{"formula": "first-formed intermediate in the aqueous reaction of HF with the InP model cluster In(OH)2(H2O)-PH2 that cleaves the indium–phosphorus bond", "case": "1 further explicit water, etchant at 1 mol/L, a path on which the metal first binds the new group; at this point: with the bond whole and no new group other than water on the metal", "xc": "B3LYP-D4/C-PCM", "r(In–P_leaving) [Å]": 2.714}